Computed values

Bromine at the sulfur position (site 2 of 2) in In₂SeS (space group R3m) (1 in 8) was studied in PBE+D3(BJ), where its a equals 3.988 Å, its lattice parameter c equals 49.14 Å, its avg. dopant–NN distance (3 neighbors) equals 2.875 Å and its volume change per atom equals 1.713 %.
Within DFT (r2SCAN), CaHgGeSb₂ (space group P-6m2) is found to have an a of 4.557 Å and a lattice parameter c of 17.08 Å.
Oxygen on a lattice site in carbon (space group I4₁/amd) (under -1% of biaxial strain in the (001) plane, 1 in 32) was studied in DFT-PBEsol, where its a equals 2.490 Å, its lattice parameter c equals 3.606 Å, its avg. dopant–NN distance (4 neighbors) equals 1.713 Å and its volume change per atom equals 1.129 %.
Within DFT (r2SCAN), a 2D sheet of plumbous oxide is found to have an a of 4.722 Å, a length of lattice vector b of 5.654 Å and a vertical distance between the top and bottom atoms of 2.717 Å.
Within DFT-PBEsol, In₅GaN₄As₂ (space group P31m) is found to have an a of 6.483 Å and a lattice parameter c of 6.017 Å.
Sc substituting for Ti in TiTaSi4 (space group C2) (1 in 5) was studied in DFT (r2SCAN), where its a equals 3.550 Å, its length of lattice vector b equals 13.82 Å, its lattice parameter c equals 3.584 Å, its avg. dopant–NN distance (10 neighbors) equals 2.698 Å and its volume change per atom equals 1.377 %.
Within DFT-PBEsol, intermetallic NiCuAl (space group I4mm) is found to have an a of 2.904 Å and a lattice parameter c of 8.333 Å.
Within DFT-PBEsol, In4Ga2PAs5 (space group P3m1) is found to have an a of 4.179 Å and a lattice parameter c of 20.55 Å.
rocksalt lead monosulfide (space group Fm-3m) was studied in DFT (LDA), where its a equals 5.840 Å, its crystal density equals 7.979 g/cm3, its mean NN distance equals 2.920 Å and its shortest interatomic distance d_min equals 2.920 Å. In the lab, it shows a = 5.94 Å (300 K) and a density of 7.5 g/cm³ (cubic).
Within DFT-PBE, tin germanide (SnGe₅) (space group C2/m) is found to have an a of 13.86 Å, a length of lattice vector b of 4.188 Å, a lattice parameter c of 11.82 Å, a crystal density of 5.155 g/cm3, a mean NN distance of 2.523 Å and a ∠(a, c) of the conventional cell of 115.2 deg.
Within DFT-PBEsol, sulfur at the phosphorus position (site 2 of 3) in InGa₅P₃As₃ (space group Cm) (16.7% S) is found to have an a of 13.15 Å, a length of lattice vector b of 4.039 Å, a lattice parameter c of 11.18 Å, an avg. dopant–NN distance (4 neighbors) of 2.480 Å and a volume change per atom of 1.098 %.
Tantalum at the tungsten position in tungsten rhenium oxide (WReO₆) (space group Fm-3m) (1 in 4) was studied in DFT (r2SCAN), where its a equals 7.594 Å, its avg. dopant–NN distance (6 neighbors) equals 1.953 Å and its volume change per atom equals 0.885 %.
Zirconium at the sodium position in intermetallic NaTh₃ (space group Pm-3m) (1 in 8) was studied in DFT (r2SCAN), where its a equals 5.017 Å, its avg. dopant–NN distance (12 neighbors) equals 3.483 Å and its volume change per atom equals -0.431 %.
Al₄Ga₃P₅As₂ (space group R3m) was studied in DFT-PBEsol, where its a equals 3.904 Å and its lattice parameter c equals 66.87 Å.
Within DFT-PBE, hafnium zirconium nitride (Hf₃ZrN₄) (space group Pm-3m) is found to have an a of 4.550 Å.
Al substituting for Cd in Cd2Sn2AsP3 (space group C2) (1 in 8) was studied in DFT (r2SCAN), where its a equals 13.08 Å, its length of lattice vector b equals 5.972 Å, its lattice parameter c equals 5.980 Å, its avg. dopant–NN distance (4 neighbors) equals 2.419 Å and its volume change per atom equals -0.673 %.
Within DFT-PBE, PbCSi₆ (space group R3m) is found to have an a of 7.555 Å, a lattice parameter c of 9.455 Å, a crystal density of 4.133 g/cm3, a mean NN distance of 2.185 Å and an average distance between Pb and its 4 nearest neighbours of 2.533 Å.
Within DFT-PBEsol, a 2D sheet of gallium monoselenide is found to have an a of 3.742 Å, a mean NN distance of 2.445 Å, a vertical distance between the top and bottom atoms of 4.777 Å and an average distance between Ga and its 4 nearest neighbours of 2.452 Å.
BiSb₃Te₆ (space group Cm) was studied in PBE+D3(BJ), where its a equals 7.451 Å, its length of lattice vector b equals 4.303 Å and its lattice parameter c equals 20.08 Å.
Within DFT-PBE, a (010)-oriented film of barium aluminum antimonide (Ba₂AlSb) (about 10 Å thick (on the ordered crystal's own axes)) is found to have an a of 4.573 Å, a length of lattice vector b of 12.64 Å, a mean NN distance of 3.162 Å and a vertical distance between the top and bottom atoms of 8.013 Å.
Within DFT-PBEsol, 6H-zinc monosulfide is found to have an a of 3.788 Å and a lattice parameter c of 18.58 Å. In the lab, it shows a = 3.82, c = 18.71 Å (6H).
CuZr2 (space group I4/mmm) was studied in DFT-PBEsol, where its a equals 3.191 Å and its lattice parameter c equals 11.04 Å. In experiments on CuZr2 (I4/mmm), a = 3.227, c = 11.206 Å (C11b).
Within DFT-PBEsol, Zn substituting for Ag in AuAgSb (space group P4/nmm) (1 in 8) is found to have an a of 4.385 Å, a lattice parameter c of 6.430 Å, an avg. dopant–NN distance (9 neighbors) of 2.917 Å and a volume change per atom of -0.138 %.
Within DFT-PBEsol, indium aluminum oxide (InAlO₃) (space group P6₃/mmc) is found to have an a of 3.252 Å and a lattice parameter c of 11.88 Å.